{"formula": "CsBaAsSe4", "sg": "Pnma, No. 62", "xc": "r²SCAN+rVV10", "density [g/cm³]": 4.79, "energy above competing phases [meV/atom]": 27, "cohesive energy [eV/atom]": 3.55}
{"formula": "Rh4Pd5Ge", "sg": "P4/m", "xc": "r2SCAN meta-GGA", "density [g/cm³]": 11.77, "energy above competing phases [meV/atom]": 138, "cohesive energy [eV/atom]": 4.65, "states at Fermi level [per eV per atom]": 1.16}
{"formula": "InAsTe2", "sg": "R-3m, No. 166", "xc": "HSEsol", "density [g/cm³]": 6.68, "energy above competing phases [meV/atom]": 179}
{"formula": "Cs6InGaSb4", "sg": "P21/m", "xc": "r2SCAN meta-GGA", "density [g/cm³]": 4.04, "energy above competing phases [meV/atom]": 15, "cohesive energy [eV/atom]": 2.21}
{"formula": "Ti4V4Fe15Si9", "sg": "F-43m, No. 216", "xc": "r2SCAN meta-GGA", "density [g/cm³]": 6.74, "energy above competing phases [meV/atom]": 74, "cohesive energy [eV/atom]": 5.05, "states at Fermi level [per eV per atom]": 0.33}
{"formula": "Cs2Ge2Te5", "sg": "P213, No. 198", "xc": "r²SCAN+rVV10", "density [g/cm³]": 4.54, "energy above competing phases [meV/atom]": 46, "cohesive energy [eV/atom]": 3.00}
{"formula": "DyBiO3", "sg": "R3c", "xc": "HSE06 hybrid DFT", "density [g/cm³]": 8.52, "energy above competing phases [meV/atom]": 45}
{"formula": "BiRhS", "sg": "P213, No. 198", "xc": "r²SCAN+rVV10", "density [g/cm³]": 9.79, "energy above competing phases [meV/atom]": -76, "cohesive energy [eV/atom]": 4.34, "lab value": "density = 9.88 g/cm³ (pyrite-type derivative, 298 K, X-ray density)"}